crystal & symmetry & case & functional & result \\
\hline
Rb₂KHg₃Sb₂ & R3̄m & - & DFT-PBEsol & V/N 33.3 Å³/atom \\
Sn₂As₂Se₅ & P3̄m1 & P3̄m1-type order, 0% pairs of dissimilar atoms & MGGAC & calculated E_g 0.00 eV \\
Ti₃VB₄ & Cm & uniaxial strain ε = +0.75% along [100] & optB88-vdW & D(E) averaged from about 0.2 eV below to about 0.2 eV above E_F 0.496 states/eV per atom \\
Cs₂Tl₃I₂Br₃ & C2/m & - & DFT-r2SCAN & calculated lowest direct bandgap 3.168 eV \\
FePdS2 & P-6m2 & at 4 GPa & DFT-PBEsol & V/N 14.2 Å³/atom \\
HfZrV₂Se₈ & P2/m & at a pressure of 1 GPa & rev-vdW-DF2 & V/N 21.8 Å³/atom \\
1T-ZrTe₂ & P3̄m1 & +2.4% [112̄0]/[11̄00] shear strain & HSE06+D3(BJ) & calculated E_g 0.00 eV \\
In₆BAsP₂Sb₄ & Cm & - & DFT-r2SCAN & crystallographic density D_x 5.497 g/cc; mean nearest-neighbour (NN) spacing 2.528 Å; cell length a 18.86 Å; unit cell dimension b 4.346 Å; unit cell dimension c 10.52 Å; conventional unit cell angle β 111.9 ° \\
Ta₇W & C2/m & +6.75% [010]/[001] shear strain & DFT-r2SCAN & calculated E_g 0.00 eV \\
RuNi₃Cu₃Al & R3m & - & DFT-PBEsol & formation energy per atom -0.01 eV atom⁻¹ \\
Cd7S3SeTe3 & R3m & - & SevenNet-0 (machine-learned potential) & V/N 24.6 Å³/atom \\
Sr₂ZrTiO₆ & C2/m & - & rigid-ion Morse (force field) & lowest zone-centre optic mode frequency (negative when imaginary) 20.24 1/cm \\